First-principles data

Li₂SbNbO₆ (space group R-3), -1% uniaxial strain along [11-20] by GGA-PBE (remark: doubtful) → hole mass (harmonic mean over directions) 2.241 m_e